Computed values

We ran r2SCAN on Ga at a Σ = 11 (332)[1-10] symmetric tilt GB in body-centred cubic Mo (0.93 nm² per solute atom) (remark: not checked against measurements) and found that its ΔE_seg,FS from substitutional bulk Mo, minimum-energy site on either fracture surface, negative if bound is -1.47 eV.

We ran r2SCAN on Mg-doped AlSb (F-43m, 2.7×10²⁰ cm⁻³, 1.56% of Al sites substituted) (periodic supercell, dopant charge state q = 0, undoped r2SCAN+rVV10 cell parameters, site point group -43m) (remark: not checked against measurements) and found that its average distance from Mg to its nearest neighbors is 2.743 angstrom, its Mg off-center displacement is 0.00 angstrom and its ⟨dNN⟩ of the replaced atom in the pure host is 2.667 angstrom.

We ran r2SCAN+rVV10 + harmonic transition-state theory on rescaled r2SCAN geometries and vibrations on Cl migration by the interstitial mechanism in CoSi in P213 (under 1 bar each of HCl and H2, as if the solution stayed dilute and no compound formed) (remark: not checked against measurements; the small cell strains the interstitial, raising its energy; the small cell strains the saddle, raising its energy; one saddle of the network is mostly a move of host atoms, with an assumed prefactor; an unconverged hop may be higher; a lower path may have been missed) and found that its base-10 logarithm of the permeability in atoms per meter per second at 100 °C is -125.2, its base-10 logarithm of the permeability in atoms per meter per second at 400 °C is -62.2 and its base-10 logarithm of the permeability in atoms per meter per second at 800 °C is -33.0.

We ran HSE06 on r2SCAN geometries on an O atom (bonded to 1 In, 2 Ga and 1 Zn; 3.08 Å from the defect) at interstitial H (charge +1; as a hydroxyl; nearest metals Ga at 2.3 Å, In at 2.6 Å, In at 2.8 Å, Ga at 3.1 Å and In at 3.2 Å) in a-In–Ga–Zn–O with cation ratio In:Ga:Zn = 2:1:1 (remark: such values missed their lab check; a learned potential made the glass; includes a lasting rearrangement of the glass) and found that its ¹⁷O quadrupole coupling constant (C_Q) is -3.17 MHz.